{"formula": "MnAl6", "sg": "Cmcm", "xc": "HSE12s", "DOS within ~0.4 eV of EF [states/eV per atom]": 0.225}
{"formula": "TiAu2Al", "sg": "Fm-3m", "case": "Pt substituting for Au, 1 in 16", "xc": "HISS", "DOS within ~0.4 eV of EF [states/eV per atom]": 0.309}
{"formula": "(110) cesium borohydride surface", "sg": "F-43m", "case": "slab thickness = 12.8 Å", "xc": "rev-vdW-DF2", "surface energy per unit area [J m⁻²]": 0.24}
{"formula": "γ′-trinickel aluminide", "case": "Fe incorporated on the Ni sublattice, 1/24 substitution", "xc": "DFT-PBEsol", "DOS within ~0.4 eV of EF [states/eV per atom]": 0.903, "spin polarisation of the electronic states near the Fermi level [%]": -25.44, "total spin moment per cell [μB]": 7.822, "largest atomic spin magnetic moment [μB]": 2.632}
{"formula": "ZrNi6Si4", "sg": "P-6m2", "xc": "DFT-PBEsol", "DOS within ~0.4 eV of EF [states/eV per atom]": 0.500}
{"formula": "4M-yttrium fluoroselenide", "case": "Sb incorporated on the Se sublattice (site 4 of 4), 1/16 substitution", "xc": "DFT-PBEsol", "remark": "doubtful", "total spin moment per cell [μB]": 0.333, "largest atomic spin magnetic moment [μB]": 0.126}
{"formula": "(110) YPtPdIn surface", "sg": "F-43m", "case": "slab thickness = 4.7 Å", "xc": "HSEsol", "remark": "doubtful: it includes the strain energy of another functional's geometry", "surface energy per unit area [J m⁻²]": 1.11}
{"formula": "Cd3Hg4Te7", "sg": "Cm", "case": "Zn incorporated on the Hg sublattice (site 1 of 4), 1/8 substitution", "xc": "DFT-HSE06", "theoretical max. energy gap near EF [eV]": 0.661, "theoretical E_LUMO − E_HOMO [eV]": 0.661}
{"formula": "Ag4TiSe4", "sg": "I-42m", "case": "vanadium incorporated on the Ti sublattice, 1/4 substitution", "xc": "DFT-r2SCAN", "theoretical max. energy gap near EF [eV]": 0.435, "theoretical E_LUMO − E_HOMO [eV]": 0.435}
{"formula": "(010) MgCd2O3 surface", "sg": "Cc", "case": "slab thickness = 10.4 Å", "xc": "r2SCAN+rVV10", "VBM depth below vacuum [eV]": 5.79}
{"formula": "Ta6TiC7", "sg": "R-3m", "case": "N incorporated on the C sublattice (site 1 of 4), N doping level: 14.3%", "xc": "DFT-HSE06", "DOS within ~0.4 eV of EF [states/eV per atom]": 0.272}
{"formula": "SrMg2In9", "sg": "P4/mmm", "case": "neutral Sr-on-Mg antisite defect, 24-atom supercell", "xc": "r2SCAN+D3(BJ)-ATM+SOC", "DOS within ~0.4 eV of EF [states/eV per atom]": 0.411}